crystal	symmetry	system	functional	ΔHf [eV atom⁻¹]
Sn2Al2Ca3SiO12	I4_1/acd, No. 142	ISPIN = 1	DFT (r2SCAN)	-2.9